DFT results

clean (100) surface of TiN, tricarbonyl(trimethylenemethane)ruthenium adsorbed on a full inhibitor layer of 1,3-diisopropylimidazol-2-ylidene (bound by IiPr → C9H15N2* + ½ H2; 1.7 per nm²), 1.78 nm² cell, gas at 10 Pa
functional: transition-state theory on r2SCAN+rVV10
remark: not checked against measurements; its electronic state is in doubt; with estimated vibrations
log10 of the equilibrium fractional coverage by the intact molecule at 250 °C, ignoring reactions: -6.8

amorphous SiO2 with 4.1 OH per nm², reaction C2H6ClSi* + H2 → C2H7ClSi + H* at a full inhibitor layer of dichlorodimethylsilane (bound by SiMe2Cl2 + H* → SiC2H6Cl* + HCl; 2.8 per nm²), 1.45 nm² cell
functional: r2SCAN+rVV10
remark: one patch of a glass that a learned potential made; the slab has a lower form
d<sub>TS</sub>(Si–H) of the bond formed in the reaction: 1.65 Å
d<sub>TS</sub>(H–O) of the bond formed in the reaction: 1.23 Å
transition-state distance of the cleaved H-H bond: 1.00 Å
d<sub>TS</sub>(Si–O) of the bond cleaved in the reaction: 1.93 Å
lower bound on the imaginary frequency of the transition state: 1166 cm^-1
zero-point vibrational energy (ZPVE) correction to the transition-state energy vs separated reactants: 0.13 eV